According to rev-vdW-DF2, SiH(NMe2)3 adsorbed on Ir(111), with a quarter layer of O in fcc hollows (2×2) (molecular adsorbate, areal density 0.98 nm⁻²) (remark: not checked against measurements; at best metastable, as a reacted form is lower in r2SCAN+rVV10) has a ΔE_ads (negative means binding) of -1.77 eV. At the HSE06-D3//r2SCAN+rVV10 level, TaCl5 on Si(100)(2×1) with a single OH and a single H on each dimer, the OH groups aligned on one side of the row (molecular adsorbate, areal density 0.85 nm⁻²) (remark: not checked against measurements) shows a ΔE_ads (negative means binding) of -1.61 eV. According to RPBE-D3//r2SCAN+rVV10, AlMe2(OiPr) adsorbed on α-cristobalite SiO2(101) with 4.9 single silanols per nm² (molecular adsorbate, areal density 0.61 nm⁻²) (remark: the same calculation in r2SCAN+rVV10 missed its lab check; counts from the monomer, though the vapour can be largely dimers) has a ΔE_ads (negative means binding) of -1.33 eV. According to optB88-vdW//rev-vdW-DF2, Rh(acac)3 on Rh(111) (acac: acetylacetonate) (remark: the same calculation in rev-vdW-DF2 missed its lab check) has a binding energy to the surface (negative if bound) of -2.52 eV and a formation energy referenced to solid Rh and gas-phase CH4, H2O and H2 of 13.61 eV. According to r2SCAN+rVV10, Al(NMe2)3 adsorbed on bare Mo(110) (molecular adsorbate, areal density 0.89 nm⁻²) (remark: this method missed its lab check; counts from the monomer, though the vapour can be largely dimers) has a ΔE_ads (negative means binding) of -3.49 eV. According to RPBE-D3//r2SCAN+rVV10, acetic acid adsorbed on fluorinated α-Al2O3(0001), with 15.3 bridging F per nm² (molecular adsorbate, areal density 0.73 nm⁻²) (remark: not checked against measurements) has a ΔE_ads (negative means binding) of -0.26 eV. According to r2SCAN+rVV10, O* on clean TiN(100) (coverage of 0.86 nm⁻²) (remark: this method missed its lab check; a bond of the surface opens) has a ΔE_ads (negative means binding) of -6.15 eV and a ΔE_ads relative to ½ O2(g) of -3.31 eV. At the ωB97M-V//r2SCAN+rVV10 level, WCl5 on fluorinated monoclinic HfO2(001) with F_br at 7.6 nm⁻² (molecular adsorbate, areal density 0.95 nm⁻²) (remark: not checked against measurements; one of several forms of this termination; the surface is metastable, as it has a lower form) shows a ΔE_ads (negative means binding) of -2.06 eV. According to ωB97M-V//r2SCAN+rVV10, XeF2 adsorbed on AlN(0001) with NH2 on 3/4 of the top Al atoms and NH3 on the remaining 1/4 (molecular adsorbate, areal density 1.00 nm⁻²) (remark: not checked against measurements; the slab has an unscreened polarization field; at best metastable, as a reacted form is lower in r2SCAN+rVV10) has a ΔE_ads (negative means binding) of -0.33 eV. At the rev-vdW-DF2 level, MgCp2 adsorbed on bare RuAl(110) (coverage 1.00 per nm², intact) (remark: the same calculation in r2SCAN+rVV10 missed its lab check; partly dissociated, with a bond stretched by over 18%; at best metastable, as a reacted form is lower in r2SCAN+rVV10) shows a ΔE_ads (negative means binding) of -1.75 eV. According to RPA+rSE@PBEsol//r2SCAN+rVV10, H2S adsorbed on the clean β-Si3N4(0001) surface (molecular adsorbate, areal density 0.67 nm⁻²) (remark: not checked against measurements; the surface is metastable, as it has a lower form; at best metastable, as a reacted form is lower in r2SCAN+rVV10) has a ΔE_ads (negative means binding) of -1.43 eV. According to RPA@PBEsol//r2SCAN+rVV10, HfCl4 on Ru(0001)-(1×1)-H with H in fcc hollow sites (molecular adsorbate, areal density 0.99 nm⁻²) (remark: not checked against measurements) has a ΔE_ads (negative means binding) of -0.42 eV.